Q: What does DFT-r2SCAN give for cubic InCa [Pm-3m]?
A: The F_vib including zero-point energy at 50 K is 20 meV/atom, the F_vib including zero-point energy at 100 K is 13 meV/atom, the F_vib including zero-point energy at 200 K is -16 meV/atom, the F_vib including zero-point energy at 298 K is -56 meV/atom, the F_vib including zero-point energy at 600 K is -222 meV/atom and the F_vib including zero-point energy at 1000 K is -503 meV/atom.

Task: estimate the DFT-r2SCAN result for tetragonal copper magnesium tin selenide [P-42m].
Answer: F_vib including zero-point energy at 50 K 27 meV/atom, F_vib including zero-point energy at 100 K 22 meV/atom, F_vib including zero-point energy at 200 K -1 meV/atom, F_vib including zero-point energy at 298 K -35 meV/atom, F_vib including zero-point energy at 600 K -182 meV/atom and F_vib including zero-point energy at 1000 K -437 meV/atom

Task: estimate the r2SCAN+U result for Ca2MnWO6 [P21/c].
Answer: F_vib including zero-point energy at 50 K 62 meV/atom, F_vib including zero-point energy at 100 K 60 meV/atom, F_vib including zero-point energy at 200 K 51 meV/atom, F_vib including zero-point energy at 298 K 34 meV/atom, F_vib including zero-point energy at 600 K -57 meV/atom and F_vib including zero-point energy at 1000 K -232 meV/atom

Q: What does DFT-r2SCAN give for orthorhombic PtCa2O4 [Pbam]?
A: The F_vib including zero-point energy at 50 K is 64 meV/atom, the F_vib including zero-point energy at 100 K is 63 meV/atom, the F_vib including zero-point energy at 200 K is 55 meV/atom, the F_vib including zero-point energy at 298 K is 40 meV/atom, the F_vib including zero-point energy at 600 K is -44 meV/atom and the F_vib including zero-point energy at 1000 K is -211 meV/atom.

Q: What does r2SCAN+rVV10 give for orthorhombic rubidium pentasulfide [P212121]?
A: The F_vib including zero-point energy at 50 K is 31 meV/atom, the F_vib including zero-point energy at 100 K is 25 meV/atom, the F_vib including zero-point energy at 200 K is 1 meV/atom, the F_vib including zero-point energy at 298 K is -33 meV/atom, the F_vib including zero-point energy at 600 K is -182 meV/atom and the F_vib including zero-point energy at 1000 K is -437 meV/atom.

Task: estimate the r2SCAN+rVV10 result for triclinic palladium(II) hexafluoroantimonate [P-1].
Answer: F_vib including zero-point energy at 50 K 56 meV/atom, F_vib including zero-point energy at 100 K 53 meV/atom, F_vib including zero-point energy at 200 K 40 meV/atom, F_vib including zero-point energy at 298 K 18 meV/atom, F_vib including zero-point energy at 600 K -88 meV/atom and F_vib including zero-point energy at 1000 K -284 meV/atom

Q: What does DFT-r2SCAN give for cubic cesium hexafluorosilicate [Fm-3m]?
A: The F_vib including zero-point energy at 50 K is 54 meV/atom, the F_vib including zero-point energy at 100 K is 50 meV/atom, the F_vib including zero-point energy at 200 K is 32 meV/atom, the F_vib including zero-point energy at 298 K is 6 meV/atom, the F_vib including zero-point energy at 600 K is -112 meV/atom and the F_vib including zero-point energy at 1000 K is -324 meV/atom.

Task: estimate the DFT-r2SCAN result for tetragonal Bi2TbO4I [P4/mmm].
Answer: F_vib including zero-point energy at 50 K 45 meV/atom, F_vib including zero-point energy at 100 K 41 meV/atom, F_vib including zero-point energy at 200 K 24 meV/atom, F_vib including zero-point energy at 298 K -2 meV/atom, F_vib including zero-point energy at 600 K -122 meV/atom and F_vib including zero-point energy at 1000 K -339 meV/atom

Task: estimate the DFT-r2SCAN result for orthorhombic SnZnCa2O5 [Cmc21].
Answer: F_vib including zero-point energy at 50 K 60 meV/atom, F_vib including zero-point energy at 100 K 58 meV/atom, F_vib including zero-point energy at 200 K 49 meV/atom, F_vib including zero-point energy at 298 K 32 meV/atom, F_vib including zero-point energy at 600 K -58 meV/atom and F_vib including zero-point energy at 1000 K -234 meV/atom

Q: What does DFT-r2SCAN give for hexagonal scandium oxysulfide [P63/mmc]?
A: The F_vib including zero-point energy at 50 K is 62 meV/atom, the F_vib including zero-point energy at 100 K is 61 meV/atom, the F_vib including zero-point energy at 200 K is 54 meV/atom, the F_vib including zero-point energy at 298 K is 39 meV/atom, the F_vib including zero-point energy at 600 K is -44 meV/atom and the F_vib including zero-point energy at 1000 K is -210 meV/atom.

Q: What does r2SCAN+U give for tetragonal MnSr2Si2O7 [P-421m]?
A: The F_vib including zero-point energy at 50 K is 76 meV/atom, the F_vib including zero-point energy at 100 K is 74 meV/atom, the F_vib including zero-point energy at 200 K is 64 meV/atom, the F_vib including zero-point energy at 298 K is 46 meV/atom, the F_vib including zero-point energy at 600 K is -42 meV/atom and the F_vib including zero-point energy at 1000 K is -212 meV/atom.

Q: What does DFT-r2SCAN give for triclinic CuY2Ge4O12 [P-1]?
A: The F_vib including zero-point energy at 50 K is 72 meV/atom, the F_vib including zero-point energy at 100 K is 70 meV/atom, the F_vib including zero-point energy at 200 K is 61 meV/atom, the F_vib including zero-point energy at 298 K is 45 meV/atom, the F_vib including zero-point energy at 600 K is -41 meV/atom and the F_vib including zero-point energy at 1000 K is -208 meV/atom.

Task: estimate the DFT-r2SCAN result for rhombohedral Sn3WP6O24 [R3].
Answer: F_vib including zero-point energy at 50 K 94 meV/atom, F_vib including zero-point energy at 100 K 93 meV/atom, F_vib including zero-point energy at 200 K 85 meV/atom, F_vib including zero-point energy at 298 K 72 meV/atom, F_vib including zero-point energy at 600 K -1 meV/atom and F_vib including zero-point energy at 1000 K -148 meV/atom

Task: estimate the DFT-r2SCAN result for ZnSb2O4 [P42/mbc].
Answer: F_vib including zero-point energy at 50 K 56 meV/atom, F_vib including zero-point energy at 100 K 54 meV/atom, F_vib including zero-point energy at 200 K 40 meV/atom, F_vib including zero-point energy at 298 K 18 meV/atom, F_vib including zero-point energy at 600 K -86 meV/atom and F_vib including zero-point energy at 1000 K -281 meV/atom

Task: estimate the DFT-r2SCAN result for orthorhombic CaLaO4B [Pnma].
Answer: F_vib including zero-point energy at 50 K 78 meV/atom, F_vib including zero-point energy at 100 K 76 meV/atom, F_vib including zero-point energy at 200 K 67 meV/atom, F_vib including zero-point energy at 298 K 50 meV/atom, F_vib including zero-point energy at 600 K -36 meV/atom and F_vib including zero-point energy at 1000 K -203 meV/atom

Q: What does DFT-r2SCAN give for hexagonal nickel carbodiimide [P63/mmc]?
A: The F_vib including zero-point energy at 50 K is 106 meV/atom, the F_vib including zero-point energy at 100 K is 105 meV/atom, the F_vib including zero-point energy at 200 K is 98 meV/atom, the F_vib including zero-point energy at 298 K is 85 meV/atom, the F_vib including zero-point energy at 600 K is 15 meV/atom and the F_vib including zero-point energy at 1000 K is -128 meV/atom.